crystal	space group	system	functional	remark	result
W3Rh5	Amm2	neutral W vacancy (site 2 of 3), 32-atom cell	hybrid DFT (HSE06)	-	DOS within ~0.4 eV of EF 0.519 states/eV per atom
monoclinic MgSc₃Ni₈	Cm, no. 8	Pd-on-Ni substitution (Pd_{Ni}) (site 1 of 4), substitution level 1/24	DFT (PBEsol)	-	DOS within ~0.4 eV of EF 0.837 states/eV per atom
NbCoAs	Pnma	-	DFT (r2SCAN)	-	DOS within ~0.4 eV of EF 0.726 states/eV per atom
Ta2Mo2SSe6I	Pm	close pair	HSE06+D3(BJ)	doubtful: the average over energy may be far from the value at the Fermi level itself, and can even change the other way	DOS within ~0.4 eV of EF 0.278 states/eV per atom
triclinic Sn₂GeSi₁₁	P1, no. 1	As-on-Sn substitution (As_{Sn}) (next to 2 Si and 2 Sn), substitution level 1/4	GAM	-	DOS within ~0.4 eV of EF 0.197 states/eV per atom
Mg2WPd9	P4/mmm	Hg substituting for Mg, 1 in 8	v2-sregTM	-	DOS within ~0.4 eV of EF 0.661 states/eV per atom
Sc2NO	R-3m	-	hybrid DFT (HSE06)	-	DOS within ~0.4 eV of EF 0.213 states/eV per atom
Ba2MgAl3Ge4	P-4m2	neutral Al vacancy (4-fold site), 30-atom cell	DFT (r2SCAN)	-	DOS within ~0.4 eV of EF 0.172 states/eV per atom
Ti6CoGa2	P-62m	Mn substituting for Ti (14-fold site), 5.56% Mn	hybrid DFT (HSE06)	-	DOS within ~0.4 eV of EF 0.590 states/eV per atom; spin polarisation in the vicinity of the Fermi level -14.57 %; net spin magnetisation per cell 2.54 Bohr magnetons; highest spin magnetic moment among all atomic sites 4.113 Bohr magnetons
trigonal Zr₂Pt₂Se₇Te	P3m1, no. 156	Ta-on-Zr substitution (Ta_{Zr}) (site 1 of 2), substitution level 1/6	r2SCAN+D3(BJ)	-	DOS within ~0.4 eV of EF 0.235 states/eV per atom
Pd4Ni5	I4/mmm	-	DFT (r2SCAN)	-	DOS within ~0.4 eV of EF 1.078 states/eV per atom; spin polarisation in the vicinity of the Fermi level -74.68 %; highest spin magnetic moment among all atomic sites 0.956 Bohr magnetons
orthorhombic Y₅Rh₂Pt	Fmmm, no. 69	neutral vacant Rh site (Va_{Rh}), 32 atoms/cell	rev-vdW-DF2	-	DOS within ~0.4 eV of EF 0.926 states/eV per atom
tetragonal RhPt₂Zn₄	I4/mmm, no. 139	Al-on-Zn substitution (Al_{Zn}), dopant: Al, 25%	rev-vdW-DF2	-	DOS within ~0.4 eV of EF 0.266 states/eV per atom
Sc3Au2Al2Zn2	Cm	-	BLYP	-	DOS within ~0.4 eV of EF 0.633 states/eV per atom
zeta′-Au₅Sn	-	-	DFT-LDA	-	DOS within ~0.4 eV of EF 0.278 states/eV per atom
rhombohedral RuCu₃O₆	R3̄, no. 148	Rh-on-Ru substitution (Rh_{Ru}) (site 1 of 2), substitution level 1/4	DFT (PBEsol)	-	DOS within ~0.4 eV of EF 0.637 states/eV per atom; spin polarisation in the vicinity of the Fermi level 5.94 %; net spin magnetisation per cell 2.977 Bohr magnetons; highest spin magnetic moment among all atomic sites 0.660 Bohr magnetons
D019 Ti3Sn	P63/mmc	Na substituting for Sn, 1 in 6	DFT (PBEsol)	-	DOS within ~0.4 eV of EF 1.190 states/eV per atom
hexagonal BaCuSn	P6̄m2, no. 187	-	DFT (r2SCAN)	-	DOS within ~0.4 eV of EF 0.672 states/eV per atom
tetragonal Hf₂Ir₂Co₂InGa	P4̄m2, no. 115	neutral vacant Ir site (Va_{Ir}), 32 atoms/cell	DFT (r2SCAN)	-	DOS within ~0.4 eV of EF 0.372 states/eV per atom; spin polarisation in the vicinity of the Fermi level 31.19 %; net spin magnetisation per cell 8.543 Bohr magnetons; highest spin magnetic moment among all atomic sites 1.480 Bohr magnetons
TaRu2RhAl2	P4mm	-	BEEF-vdW	-	DOS within ~0.4 eV of EF 0.581 states/eV per atom
tetragonal V₂MoFe	P4/mmm, no. 123	Cu-on-Fe substitution (Cu_{Fe}), substitution level 1/8	HSEsol	-	DOS within ~0.4 eV of EF 0.322 states/eV per atom
tetragonal Ag₃Cu	P4/nmm, no. 129	Au-on-Cu substitution (Au_{Cu}), dopant: Au, 25%	AM05	-	DOS within ~0.4 eV of EF 0.281 states/eV per atom
tetragonal Zr₄IrGa	I422, no. 97	-	DFT (PBEsol)	-	DOS within ~0.4 eV of EF 1.058 states/eV per atom
hexagonal VW₂CN₂	P6̄m2, no. 187	-	hybrid DFT (HSE06)	-	DOS within ~0.4 eV of EF 0.288 states/eV per atom